{"formula": "phosphosilicate glass with one P to eight Si (modelled as Si32P4O74)", "case": "one NH3 molecule, at one cell's bottleneck, in a ring of 8 Si, 1 P and 9 O atoms, centred 1.62 Å from the nearest atom of the undisturbed glass, closest contact N to Si 1.88 Å", "xc": "r²SCAN+rVV10", "remark": "not checked against measurements; the glass is a bond-switching model; a lower path may be missing", "overall permeation barrier along the optimal minimum-energy path (MEP) through the glass, referenced to the isolated gas species [eV]": 0.34, "diffusion activation energy E_D (maximum along the most favourable pathway through the glass, measured from the most stable site) [eV]": 1.08, "change in the permeation barrier due to zero-point motion [eV]": 0.17}
{"formula": "BPSG with an atomic ratio B:P:Si = 3:2:14 (modeled as Si28B6P4O75)", "case": "one Kr atom, at one cell's bottleneck, in a ring of 5 Si, 2 P and 7 O atoms, centred 0.89 Å from the nearest atom of the undisturbed glass, closest contact Kr to O 2.79 Å", "xc": "PBE0-D3(BJ) on r²SCAN+rVV10 geometries", "remark": "not checked against measurements; the glass is a bond-switching model; bonds of the glass change; counted from a lower form of the glass", "overall permeation barrier along the optimal minimum-energy path (MEP) through the glass, referenced to the isolated gas species [eV]": 1.19, "diffusion activation energy E_D (maximum along the most favourable pathway through the glass, measured from the most stable site) [eV]": 1.38}
{"formula": "organosilicate glass (SiCOH) with 25% of its bridges as Si-CH2-Si (Si32C16O48H32 model)", "case": "one He atom, at one cell's bottleneck, in a ring of 7 Si and 7 O atoms, centred 2.46 Å from the nearest atom of the undisturbed glass, closest contact He to O 2.52 Å", "xc": "r²SCAN+rVV10", "remark": "not checked against measurements; the glass is a bond-switching model", "overall permeation barrier along the optimal minimum-energy path (MEP) through the glass, referenced to the isolated gas species [eV]": 0.08, "diffusion activation energy E_D (maximum along the most favourable pathway through the glass, measured from the most stable site) [eV]": 0.11, "change in the permeation barrier due to zero-point motion [eV]": 0.03}
{"formula": "amorphous SiO2", "case": "one HCl molecule", "xc": "PBE0-D3(BJ) on r²SCAN+rVV10 geometries", "remark": "not checked against measurements; a learned potential made the glass", "median E_a for permeation (highest transition state on the easiest route through the glass vs. the free gas, n = 5 cells) [eV]": 1.22, "median of E_TS − E_min for diffusion over 5 cells (TS: highest point of the easiest path through the glass, min: lowest-energy site) [eV]": 1.67}
{"formula": "vitreous HfSiO4", "case": "one H2O molecule, at one cell's bottleneck, centred 1.93 Å from the nearest atom of the undisturbed glass, closest contact H to O 1.71 Å", "xc": "r²SCAN+rVV10", "remark": "not checked against measurements; a learned potential made the glass; for the intact gas, which may also react with the glass; the gas only turns or shifts at the saddle; the barrier is only a lower bound for its path", "overall permeation barrier along the optimal minimum-energy path (MEP) through the glass, referenced to the isolated gas species [eV]": 0.64, "diffusion activation energy E_D (maximum along the most favourable pathway through the glass, measured from the most stable site) [eV]": 2.44, "change in the permeation barrier due to zero-point motion [eV]": 0.13}
{"formula": "fluorosilicate glass (SiOF) with 7% F (modelled as Si36F8O68)", "case": "one Cl2 molecule, at one cell's bottleneck, in a ring of 11 Si and 11 O atoms, centred 2.14 Å from the nearest atom of the undisturbed glass, closest contact Cl to O 2.73 Å", "xc": "r²SCAN on r²SCAN+rVV10 geometries", "remark": "not checked against measurements; the glass is a bond-switching model", "overall permeation barrier along the optimal minimum-energy path (MEP) through the glass, referenced to the isolated gas species [eV]": 1.84, "diffusion activation energy E_D (maximum along the most favourable pathway through the glass, measured from the most stable site) [eV]": 1.97}
{"formula": "hydrogenated amorphous silicon carbon nitride (SiCN:H) with 39 at.% H (model composition Si36N22C28H54)", "case": "one Xe atom, at one cell's bottleneck, centred 1.57 Å from the nearest atom of the undisturbed glass, closest contact Xe to H 2.81 Å", "xc": "PBE0-D3(BJ) on r²SCAN+rVV10 geometries", "remark": "not checked against measurements; the glass is a bond-switching model", "overall permeation barrier along the optimal minimum-energy path (MEP) through the glass, referenced to the isolated gas species [eV]": 0.41, "diffusion activation energy E_D (maximum along the most favourable pathway through the glass, measured from the most stable site) [eV]": 0.84}
{"formula": "carbon-doped oxide (SiCOH) with two CH3 for every three Si (amorphous Si27C18O45H54 model)", "case": "one CO2 molecule, at one cell's bottleneck, centred 1.99 Å from the nearest atom of the undisturbed glass, closest contact O to H 2.29 Å", "xc": "PBE0-D3(BJ) on r²SCAN+rVV10 geometries", "remark": "not checked against measurements; the glass is a bond-switching model; one of the path's saddles is unconfirmed, so the barrier may be too low; a lower path may be missing", "overall permeation barrier along the optimal minimum-energy path (MEP) through the glass, referenced to the isolated gas species [eV]": 0.05, "diffusion activation energy E_D (maximum along the most favourable pathway through the glass, measured from the most stable site) [eV]": 0.35}
{"formula": "amorphous Si28B24N54C8H10 cell representing SiBCN with 8 at.% H", "case": "one CH4 molecule, at one cell's bottleneck, in a ring of 5 Si, 3 B, 2 C and 6 N atoms, centred 1.58 Å from the nearest atom of the undisturbed glass, closest contact H to B 1.81 Å", "xc": "rev-vdW-DF2 on r²SCAN+rVV10 geometries", "remark": "not checked against measurements; the glass is a bond-switching model; for the intact gas, which may also react with the glass", "overall permeation barrier along the optimal minimum-energy path (MEP) through the glass, referenced to the isolated gas species [eV]": 1.72, "diffusion activation energy E_D (maximum along the most favourable pathway through the glass, measured from the most stable site) [eV]": 2.12}
{"formula": "amorphous Si:H at 10 at.% H concentration (cell composition H12Si108)", "case": "one Ne atom, at one cell's bottleneck, in a ring of 8 Si atoms, centred 2.29 Å from the nearest atom of the undisturbed glass, closest contact Ne to Si 2.47 Å", "xc": "PBE0-D3(BJ) on r²SCAN+rVV10 geometries", "remark": "not checked against measurements; a learned potential made the glass", "overall permeation barrier along the optimal minimum-energy path (MEP) through the glass, referenced to the isolated gas species [eV]": 2.16, "diffusion activation energy E_D (maximum along the most favourable pathway through the glass, measured from the most stable site) [eV]": 1.81}
{"formula": "amorphous Si42C10O64 cell representing H-free SiOC with 9 at.% C", "case": "one CO molecule, at one cell's bottleneck, in a ring of 9 Si and 9 O atoms, centred 2.43 Å from the nearest atom of the undisturbed glass, closest contact C to O 2.55 Å", "xc": "r²SCAN+rVV10", "remark": "not checked against measurements; the glass is a bond-switching model; for the intact gas, which may also react with the glass", "overall permeation barrier along the optimal minimum-energy path (MEP) through the glass, referenced to the isolated gas species [eV]": 0.20, "diffusion activation energy E_D (maximum along the most favourable pathway through the glass, measured from the most stable site) [eV]": 0.53, "change in the permeation barrier due to zero-point motion [eV]": 0.05}
{"formula": "vitreous TiO2", "case": "one H2 molecule, at one cell's bottleneck, in a ring of 5 Ti and 5 O atoms, centred 1.11 Å from the nearest atom of the undisturbed glass, closest contact H to O 1.98 Å", "xc": "PBE0-D3(BJ) on r²SCAN+rVV10 geometries", "remark": "not checked against measurements; a learned potential made the glass; for the intact gas, which may also react with the glass", "overall permeation barrier along the optimal minimum-energy path (MEP) through the glass, referenced to the isolated gas species [eV]": 1.40, "diffusion activation energy E_D (maximum along the most favourable pathway through the glass, measured from the most stable site) [eV]": 1.30}